| Compound | Space group | Case | Functional | Remark | Result |
|---|---|---|---|---|---|
| stepped Pt(100) surface with a single Ru adatom at a close-packed step | - | - | r²SCAN+rVV10 | this method missed its lab check on barriers | diffusion barrier for hops on the terrace above the step 1.291 eV; migration barrier along the step bottom, by hopping 0.832 eV; energy barrier for an adatom at the upper step edge to hop down to the lower terrace 1.322 eV; saddle-point energy for hopping down the step relative to the terrace-diffusion saddle point 0.175 eV; exchange barrier for interlayer transport down the step, measured from the upper-edge site 0.695 eV; Ehrlich-Schwoebel (ES) barrier, exchange mechanism, as descent saddle minus terrace saddle -0.453 eV |
| reaction Ni(CH2CHCH2)(Cp)* → Ni(Cp)* + CH2CHCH2* on Ni/Si-terminated NiSi(111) precovered with 5.2 Cl per nm² | - | slab cell with a surface area of 1.16 nm² | r²SCAN+rVV10//rev-vdW-DF2 | the same calculation in rev-vdW-DF2 missed its lab check on clean surfaces' barriers; the layer rearranges into a higher form than its reference, and a lower one may exist; the search may have missed a lower arrangement of the layer | activation barrier relative to the adsorbed reactant 0.99 eV; transition-state level on the energy profile, with the gas-phase reactant as zero 0.25 eV |
| thermal ALD of TiSi2 on Si/Ti-terminated C54-TiSi2(131) (axes a < b < c) from Ti(N(CH3)2)4, then SiCl4, then H2 | - | doses: 10 Pa for 2 s then 100 Pa for 10 s then 100 Pa for 10 s, with 5 s purges | a mean-field microkinetic model on r²SCAN+rVV10//rev-vdW-DF2 (worse than guessing on published processes) | this model missed its lab check; the model has no sink for the precursor's carbon, so any that stays limits growth; saturation is unsure, as dense layers rebuild the surface; no growth of TiSi2, with solid TiN favoured; that may be false, as this functional puts deposition too far uphill | net growth per cycle (GPC) of Si at 200 °C 0.00 atoms/nm²; net growth per cycle (GPC) of Ti at 200 °C 0.00 atoms/nm² |
| initially clean Ru(10$\bar{1}$0) after adsorption of 6.5 H atoms per nm² | - | 0.92 nm² slab cell | r²SCAN+rVV10 | its electronic state is in doubt; r2SCAN+rVV10's magnetism here may be an artefact; this method missed its lab check on level shifts | electron work function 5.42 eV; ΔΦ relative to the unmodified surface 0.56 eV |
| reaction Mo(PhEt)2* → Mo(cyclo[C(CHCH3)CHCHCHCHCH])(PhEt)* + H* on Mo(110) precovered with 4.6 H per nm² | - | 1.75 nm² cell, PhEt: ethylbenzene | harmonic transition-state theory on r²SCAN+rVV10//rev-vdW-DF2 | the same calculation in rev-vdW-DF2 missed its lab check on clean surfaces' barriers; may be too fast, as any rise to the separated fragments isn't counted | lg(k$_{fwd}$/s⁻¹) at 200 °C 10.2; lg(k$_{fwd}$/s⁻¹) at 300 °C 10.8; lg(k$_{fwd}$/s⁻¹) at 400 °C 11.2 |
| beta-silicon nitride | - | Hf-on-Si substitution neighboring an O-on-N substitution ($\mathrm{Hf_{Si}}$–$\mathrm{O_{N}}$), charge +1, on the N site with 3 Si at 1.73 Å, atom: N with 2 Si at 1.70 to 1.71 Å and 1 Hf at 1.97 Å, 2.0 Å from the defect | r2SCAN | - | ground-state partial charge on nitrogen from Bader analysis -2.09 e; N Bader charge variation ΔQ with respect to the perfect lattice 0.22 e |
| Hf$_{0.5}$Zr$_{0.5}$O$_{2}$:(Mg,Ta) in the polar Pca2₁ phase, on 6.25% and 12.5% of cation sites respectively | - | fully relaxed, one Hf$_{13}$Zr$_{13}$Ta$_{4}$Mg$_{2}$O$_{64}$ SQS, uniform shift-across (SA) switching path through Pbcm, O passing through the cation planes | PBEsol | not checked against measurements | ferroelectric switching barrier 155.2 meV per formula unit; energy of the switched state referenced to the as-built state, dopants staying on the same sites 3.7 meV per formula unit; P$_{sp}$ (half the switching charge along c) 69.2 μC/cm2 |
| dissociation of SiHI$_{3}$* into SiI$_{3}$* and H* on Si-terminated hexagonal MoSi$_{2}$(10$\bar{1}$1) | - | - | harmonic transition-state theory on r²SCAN+rVV10//rev-vdW-DF2 | the same calculation in rev-vdW-DF2 missed its lab check on barriers; the saddle is mainly another motion than the bond's breaking; further bonds break past the saddle | lg(k$_{fwd}$/s⁻¹) at 200 °C 11.4; lg(k$_{fwd}$/s⁻¹) at 300 °C 11.7; lg(k$_{fwd}$/s⁻¹) at 400 °C 11.9; common logarithm of the reaction probability per molecule striking the surface from the gas at 300 °C -0.3 |
| amorphous oxide with a metal composition of In:Ga:Zn = 10:1:1 | - | O atom (bonded to 2 In, 1 Ga and 1 Zn; 3.21 Å from the defect) at an O vacancy (charge +2; the missing O was bonded to 2 In and 1 Zn; nearest metals Zn at 1.7 Å, In at 2.5 Å, In at 2.6 Å, In at 3.4 Å and In at 3.5 Å) | r2SCAN | such values missed their lab check; a learned potential made the glass | ¹⁷O C_Q -3.33 MHz; EFG tensor asymmetry 0.39 |
| near-interface Si dangling bond with one O and two Si back-bonds at SiO$_{2}$-covered Si$_{0.75}$Ge$_{0.25}$(001) strained to Si | - | 0.7 Å into the Si0.75Ge0.25 from interface 2, total charge 0, reaction: Si-F → bare Si + F in a nearby bond | RPBE | one path at one site in one model; a lower spin state wasn't relaxed; not checked against measurements | E$_{TS}$ − E$_{IS}$ 2.68 eV; E$_{a}$,rev 0.73 eV |
| wurtzite ZnO | P63mc | Ag on Zn's site next to F on O's site, charge +1, spin 1/2, about Cs symmetry, nucleus: Zn with 4 O at 1.96 to 1.99 Å, 3.25 Å from the atom with the most spin, mean of 2 alike | PBEsol on HSE06 geometries | the isotropic part lacks core polarization | ⁶⁷Zn isotropic hyperfine interaction A$_{iso}$ -3.58 MHz; ⁶⁷Zn anisotropic hyperfine constant b (A∥ = a + 2b) -0.76 MHz |
| amorphous oxide with a metal composition of In:Ga:Zn = 1:1:2 | - | O atom (neighbours Zn at 1.92 Å (which has 4 O), Zn at 1.96 Å (3 O), Zn at 1.98 Å (3 O), In at 2.20 Å (5 O); 2.82 Å from the defect) at an O vacancy holding two H (charge 0; as two H on metals; the missing O was bonded to 1 Ga and 2 Zn; nearest metals Ga at 1.9 Å, Zn at 1.9 Å, Zn at 2.1 Å, Zn at 3.1 Å and Ga at 3.3 Å) | HSE06 on r²SCAN geometries | such values missed their lab check; a learned potential made the glass | ¹⁷O C_Q -2.87 MHz; EFG tensor asymmetry 0.52 |
| wurtzite GaN | P63mc | Os on Ga's site, charge +3, spin 1, about C3v symmetry, nucleus: Ga with 4 N at 1.94 to 1.96 Å, 4.55 Å from the atom with the most spin, mean of 3 alike | HSE06 | the sign means little, as η is near 1 | ⁶⁹Ga quadrupolar coupling constant C$_{Q}$ -6.22 MHz; asymmetry parameter of the electric-field-gradient (EFG) tensor 0.98 |
| sinoite (disilicon dinitride oxide) | - | Al-on-Si substitution neighboring a F-on-O substitution ($\mathrm{Al_{Si}}$–$\mathrm{F_{O}}$), charge -1, spin 1/2, about C1 symmetry, nucleus: Si with 1 O at 1.63 Å and 3 N at 1.71 to 1.73 Å, 3.1 Å from the atom with the most spin | PBEsol on HSE06 geometries | this charge is never the stable one; the isotropic part lacks core polarization | ²⁹Si isotropic hyperfine coupling constant -37.3 MHz; ²⁹Si anisotropic hyperfine parameter b (with A∥ = a + 2b) -2.65 MHz |
| reaction SiC(CH3)(CHC(CH3)(O))(O)* → acac* + Si* on Rh(100) | - | acac: acetylacetonate | optB88-vdW//rev-vdW-DF2 | the same calculation in rev-vdW-DF2 missed its lab check | activation barrier relative to the adsorbed reactant 0.02 eV |
| amorphous Ga-Zn oxide (Ga:Zn = 1:2) | - | O atom (neighbours Ga at 1.89 Å (which has 4 O), Zn at 2.00 Å (4 O), Zn at 2.04 Å (3 O), Zn at 2.11 Å (5 O); 2.8 Å from the defect) at an O vacancy (charge +2; the missing O was bonded to 1 Ga and 3 Zn; nearest metals Zn at 2.1 Å, Zn at 2.3 Å, Zn at 2.5 Å, Ga at 3.1 Å and Zn at 3.3 Å) | HSE06 on r²SCAN geometries | such values missed their lab check; a learned potential made the glass; includes a lasting rearrangement of the glass | ¹⁷O C_Q -4.44 MHz; EFG tensor asymmetry 0.42 |